Computed values

* La2Sc3 (R-3m): r²SCAN+SOC average DOS within approximately ±0.2 eV of the Fermi level 1.142 states/eV per atom
* In2PdRh3Y2 (P3m1), neutral Y_In (next to 6 Rh), 32 atoms per supercell: MGGAC average DOS within approximately ±0.4 eV of the Fermi level 0.569 states/eV per atom
* YRh2As2 (P4/nmm): PET-MAD-S 1.6 (machine-learned potential) lowest optical phonon frequency at Γ (imaginary shown as negative) 62.06 cm^-1
* CdMg2O4Zn (P3m1): DFT (r2SCAN) atomic volume 13 Å³/atom
* tetraarsenic triselenide (R-3m), Ge_As (3-fold site), 1 out of 16: r²SCAN+D3(BJ) theoretical energy separation between the highest filled and lowest empty states 0.000 eV
* Hf4N5Ti(110) (I4/m), thickness t = 10.0 Å: DFT (r2SCAN) average DOS within approximately ±0.2 eV of the Fermi level 0.398 states/eV per atom
* rubidium silver bismuth chloride(100) (I4/m), thickness t = 14.6 Å: hybrid DFT (HSE06) ionization potential (IP) 6.7 eV
* Y4HfN5 (I4/m), (110) surface, 10.7 Å film: hybrid DFT (HSE06) (remark: doubtful: it includes the strain energy of another functional's geometry) surface energy σ 1.8 J/m2
* S5Ta4Te3 (Pm): DFT (LDA) average DOS within approximately ±0.4 eV of the Fermi level 0.570 states/eV per atom
* PtNi2CuAl2 (P4mm), (110) surface, 4.1 Å film: DFT (r2SCAN) surface energy σ 1.7 J/m2
* Al8RhY2 (P4/mmm): hybrid DFT (HSE06) average DOS within approximately ±0.4 eV of the Fermi level 0.244 states/eV per atom
* MgO10P2V2 (C2/m): BEEF-vdW maximum spin magnetic moment on a single atom 0.991 Bohr magnetons
* Co2Mg3Y2(100) (Cmmm), thickness t = 3.7 Å: BLYP+SOC theoretical energy gap 0.0 eV
* Ba2O6SnTi (Fm-3m), K_Ba, 1 out of 8: PET-OMAD-S (machine-learned potential) substitutional energy 3.4 eV
* AgAl7La2 (P-4m2), neutral La_Al (site 2 of 5), 40 atoms per supercell: DFT (PBEsol) average DOS within approximately ±0.4 eV of the Fermi level 0.427 states/eV per atom
* Al5W (P6322), Ir_Al (site 3 of 3), 1 out of 30: hybrid DFT (HSE06) (remark: doubtful: it includes the strain energy of another functional's geometry) substitutional energy -1.0 eV
* La4Se3Sn(100) (I4/mmm), thickness t = 9.2 Å: DFT (r2SCAN) surface energy σ 0.6 J/m2
* Ga3Rh2Ru (P4/mmm), neutral v_Ga (14-fold site), 24 atoms per supercell: DFT (r2SCAN) average outward relaxation of the first-neighbor shell around the defect -0.012 Å, maximum change in position of a host atom 0.084 Å
* MgTe3Zn2(110) (C2221), thickness t = 17.7 Å: DFT (r2SCAN) ionization potential (IP) 5.9 eV
* Ag3Al5 (P3m1): SevenNet-0 (machine-learned potential) incompressibility 86 GPa
* Cs3RbC4O4 (Amm2): MACE-MPA-0 (machine-learned potential) atomic volume 22 Å³/atom
* GePdPt (I-4m2): PBEsol+DMFT long-time d-shell moment in the paramagnet (maximum over sites) 0.006 Bohr magnetons, max. d-shell μ_inst 0.755 Bohr magnetons
* Au11CuSr (P-1), neutral H_i, 26 atoms per supercell: DFT (r2SCAN) average DOS within approximately ±0.4 eV of the Fermi level 0.247 states/eV per atom
* Ba5Ge2Bi (I4/mcm), neutral Ge vacancy, 32-atom cell, from the pure elements: hybrid DFT (HSE06) (remark: doubtful: it includes the strain energy of another functional's geometry) defect formation energy 2.1 eV